DFT-r2SCAN gives hexagonal BaO₃Pd [P6₃mc, #186] (-1.2% [112̄0] uniaxial strain) a lowest optical phonon at the zone centre (negative if imaginary) of 74.10 cm⁻¹, a mean electronic relative permittivity of 5.325 and a long-wavelength refractive index (mean over directions) of 2.308.
DFT-HSE06 predicts that tetragonal PRu₂SiY [I4mm, #107] has a lowest optical phonon at the zone centre (negative if imaginary) of 147.1 cm⁻¹.
PET-OMat-S (machine-learned potential) predicts that Ta2FeCoPd4 [Cmmm] has a lowest optical phonon at the zone centre (negative if imaginary) of 46.46 cm⁻¹.
DFT-PBEsol predicts that trigonal AlAs₂In₂N [P3m1, #156] has a lowest optical phonon at the zone centre (negative if imaginary) of 36.53 cm⁻¹.
DFT-r2SCAN gives orthorhombic GeNi [Pnma, #62] a lowest optical phonon at the zone centre (negative if imaginary) of 104.4 cm⁻¹.
DFT-r2SCAN gives orthorhombic AsO₈Sc₂Ta [Cmmm, #65] a lowest optical phonon at the zone centre (negative if imaginary) of -64.38 cm⁻¹, a mean electronic relative permittivity of 4.702 and a long-wavelength refractive index (mean over directions) of 2.168.
DFT-PBEsol gives Ca3Zn3BiAs2H3 [R3] (on the lattice of Ca3Zn3BiSb2H3) a lowest optical phonon at the zone centre (negative if imaginary) of 60.41 cm⁻¹.
HISS predicts that Sn6SiO8 [F-43m] has a lowest optical phonon at the zone centre (negative if imaginary) of -106.5 cm⁻¹.
DFT-r2SCAN gives monoclinic Hg₄STe₃ [Cm, #8] (with the lattice vectors of Cd₄STe₃) a lowest optical phonon at the zone centre (negative if imaginary) of 12.85 cm⁻¹.
MEAM (force field) gives rhombohedral Mn [R3̄m, #166] ((0001) in-plane biaxial strain of +1%) a lowest optical phonon at the zone centre (negative if imaginary) of 77.97 cm⁻¹.
SevenNet-l3i5 (machine-learned potential) gives orthorhombic N₂Ru [Pnnm, #58] a lowest optical phonon at the zone centre (negative if imaginary) of 105.9 cm⁻¹.
SOGGA gives tetragonal SnTa₂ [I4/mmm, #139] a lowest optical phonon at the zone centre (negative if imaginary) of 157.8 cm⁻¹.
DFT-HSE06 gives cubic FeGaRhZr [F4̄3m, #216] ((001) plane strained biaxially by +1.5%, remaining dimensions unchanged) a lowest optical phonon at the zone centre (negative if imaginary) of 179.2 cm⁻¹.
DFT-PBEsol predicts that trigonal HgSeTeZn [P3m1, #156] ((001) in-plane biaxial strain of +1.5%) has a lowest optical phonon at the zone centre (negative if imaginary) of 21.09 cm⁻¹.
HISS predicts that tetragonal FeGaMg [I4mm, #107] (remark: not the ground state; doubtful: it relaxed to a cell whose proportions differ from the given one's by over 8%) has a lowest optical phonon at the zone centre (negative if imaginary) of 149.1 cm⁻¹.
SevenNet-l3i5 (machine-learned potential) gives trigonal AlIn₅P₄Sb₂ [P3m1, #156] a lowest optical phonon at the zone centre (negative if imaginary) of 21.21 cm⁻¹.
DFT-r2SCAN predicts that rhombohedral Mg₃SeTe₃Zn [R3m, #160] has a lowest optical phonon at the zone centre (negative if imaginary) of 30.76 cm⁻¹.
DFT-PBEsol gives tetragonal AsGa₄PSb₂ [P4̄m2, #115] (with the lattice vectors of In₄PAsSb₂) a lowest optical phonon at the zone centre (negative if imaginary) of 50.10 cm⁻¹.
PET-MAD-S 1.6 (machine-learned potential) predicts that trigonal Cd₂RaSb₂ [P3̄m1, #164] (external pressure of 6 GPa) has a lowest optical phonon at the zone centre (negative if imaginary) of 44.92 cm⁻¹.
MACE-MPA-0 (machine-learned potential) predicts that tetragonal CaCoSn [P4/nmm, #129] has a lowest optical phonon at the zone centre (negative if imaginary) of 75.82 cm⁻¹.
DFT (LDA) predicts that 1T-PtS₂ [P3̄m1, #164] ((101̄0) in-plane biaxial strain of -3%) has a lowest optical phonon at the zone centre (negative if imaginary) of 290.3 cm⁻¹.
MACE-MPA-0 (machine-learned potential) gives trigonal Cd₆S₅Se [P3̄m1, #164] a lowest optical phonon at the zone centre (negative if imaginary) of 35.52 cm⁻¹.
DFT-PBEsol predicts that GaBP2 [P3m1] (-1.5% biaxial strain in the (0001) plane) has a lowest optical phonon at the zone centre (negative if imaginary) of 66.30 cm⁻¹.
PET-OMAD-S (machine-learned potential) gives tetragonal Ga₄InSb₅ [I4̄, #82] a lowest optical phonon at the zone centre (negative if imaginary) of 54.27 cm⁻¹, a mean lattice thermal conductivity at 300 K of 12.17 W/(m K), a lattice thermal conductivity across the c axis at 300 K of 12.37 W/(m K), a lattice thermal conductivity along the c axis at 300 K of 11.78 W/(m K) and a mean lattice thermal conductivity at 300 K with a single isotope of each element of 12.27 W/(m K). In experiments on Ga0.8In0.2Sb (alloy, F-43m), the thermal conductivity is 0.068 W/(cm K), or 6.8 W/(m K) (polycrystal, 300 K).